Crystal  Space group  Case  Functional  net spin moment [μB/atom]  expt.
TiCoIrAl  Pmmm, #47  -  DFT-LDA  0.12  -
MnPd5  Cmmm, #65  -  DFT-LDA  0.81  -
Heusler MnCo2Si  Fm-3m  -0.5% biaxial strain in the (001) plane  r2SCAN meta-GGA  1.25  unstrained MnCo2Si (full-Heusler, Fm-3m): saturation moment per atom = 1.27 μB (bulk)
YTiInAl  P4mm  on the lattice of YScInAl  WC  0.23  -
Mo2InGaO6  Pm, #6  -  SCAN  0.26  -
WMnCrAl  F-43m  -  DFT (PBEsol)  0.50  -
L10 MnPd  P4/mmm, #123  -  r2SCAN meta-GGA  0.00  -
VMoF6  R-3  +1.5% uniaxial strain along [11-20]  DFT (PBEsol)  0.62  -
FeRhSi2  P4/mmm, #123  constrained to the FeCoSi2 lattice  r2SCAN meta-GGA  0.26  -
Fe4Ag5  I4/mmm, #139  constrained to the Fe4Pt5 lattice  r2SCAN meta-GGA  1.25  -
Cd3Cu2ZnO6  C2, #5  -  HSE06 hybrid DFT  0.17  -
L12 FePd3  Pm-3m  -  MVS  1.10  saturation moment per atom = 1.09 μB (Cu3Au type, 0 K, ordered state)